First-principles data

Q: What does r2SCAN+rVV10 give for the reaction B-N + H2 → B-H + H-N of one molecule with one B-N bond in amorphous SiBCN network in which 8% of the atoms are hydrogen (simulation cell Si28B24N54C8H10) (at one 1.44 Å bond picked for a low product, with the attacked B bonded to 2 N and 1 C, and the leaving N to 1 H and 2 B at angles of 104° and 114° to the bond, in the product) (remark: the glass is a bond-switching model)?
A: The distance from the attacked B to the leaving N is 4.08 Å, the distance from the attacked B to the molecule's attacking H is 1.20 Å, the distance from the molecule's attacking H to the transferred H is 3.82 Å and the distance from the leaving N to the transferred H is 1.01 Å.